tetragonal LaCuOS (lanthanum copper oxysulfide) (No. 129), -2% biaxial strain parallel to (001)
functional: PBEsol
strain energy: 7.478 meV atom⁻¹
mean biaxial stress (tension positive): -3.674 GPa